Computed values

a free-standing (001) film of 4 cation layers cut from α-PbO2-type (Pbcn) SnO2 (indexed on a 4.7 × 5.7 × 5.2 Å cell, bare) was studied in r2SCAN+rVV10 (remark: not checked against measurements; it may have no barrier to the lower form; only metastable; the k-mesh can miss a band edge), where its mean electron affinity χ of the two faces, referenced to the bulk conduction band minimum equals 6.37 eV.
a free-standing (100) slab of polar orthorhombic (Pca21) Hf₀.₅Zr₀.₅O₂ with 6 cation layers (polar c axis, alternating Hf and Zr planes, under +3% biaxial strain, clean surfaces) was studied in HSE06 on r2SCAN+rVV10 geometries (remark: not checked against measurements; it may have no barrier to the lower form; only metastable; the k-mesh can miss a band edge), where its Eea relative to the bulk conduction-band edge (positively polarised face) equals 2.71 eV.
a free-standing (111) slab of polar orthorhombic (Pca21) ZrO₂ with 2 cation layers (polar axis [001], substitutions of 2 F for one O, 4 per side per 46 Å², surfaces named by the polarization before relaxation) was studied in HSE06 on r2SCAN+rVV10 geometries (remark: not checked against measurements; the film left that phase as it relaxed, and what it became depends on the search; the phase may yet survive in DFT; the k-mesh can miss a band edge), where its χ (P⁻ surface) equals 4.92 eV.
Within one-shot HSE06 on r2SCAN+rVV10 orbitals and geometries, an unsupported 6-cation-layer slab model of the (100) surface of cubic fluorite CeO₂ (Fm-3m) (1 HCl(ads) per side per cell, cell area 29 Å²) (remark: not checked against measurements; sensitive to the arrangement of H; one-shot gaps come out too wide in this compound; the k-mesh can miss a band edge) is found to have a mean electron affinity χ of the two faces, referenced to the bulk conduction band minimum of 4.31 eV.
Within one-shot HSE06 on r2SCAN+rVV10 orbitals and geometries, an unsupported 6-cation-layer slab model of the (111) surface of cubic fluorite CeO₂ (Fm-3m) (1 Hf_Ce in a bare 1×2 cell of 102 Å², dopants in the innermost layers) (remark: not checked against measurements; one-shot gaps come out too wide in this compound; the k-mesh can miss a band edge) is found to have an E_vac − E_CBM averaged over both faces of 2.75 eV and a theoretical band gap (counting any surface states) of 4.39 eV.
Within one-shot HSE06 on r2SCAN+rVV10 orbitals and geometries, an isolated TiO₂(100) slab of 8 cation layers cleaved from bulk anatase (I41/amd) (2 × (one O → 2 Cl) per face, 2×1 cell, 72 Å²) (remark: not checked against measurements; one-shot gaps come out too wide in this compound; the k-mesh can miss a band edge) is found to have a mean electron affinity χ of the two faces, referenced to the bulk conduction band minimum of 5.44 eV.
an unsupported 6-cation-layer slab model of the (111) surface of cubic fluorite CeO₂ (Fm-3m) (1×2 cell, bare, 2 Y and 1 V_O per 102 Å² cell with Y substituted for Ce, dopants in the middle layers) was studied in one-shot HSE06 on r2SCAN+rVV10 orbitals and geometries (remark: not checked against measurements; one-shot gaps come out too wide in this compound; the k-mesh can miss a band edge), where its electron affinity of the surface with the higher vacuum level equals 2.81 eV, its χ (surface with lower E_vac) equals 2.69 eV and its theoretical band gap (counting any surface states) equals 4.36 eV.
a Pbcn HfO₂ (111) slab in vacuum (5 cation layers) (ε∥ = -3% (biaxial), both faces clean, (hkl) in the 4.9 × 5.7 × 5.2 Å setting) was studied in r2SCAN+rVV10 (remark: not checked against measurements; it may have no barrier to the lower form; only metastable; the k-mesh can miss a band edge), where its bulk-referenced EA on the higher-vacuum-level side of the slab equals 2.61 eV and its electron affinity measured from the bulk EC to the lower of the two surface vacuum levels equals 1.87 eV.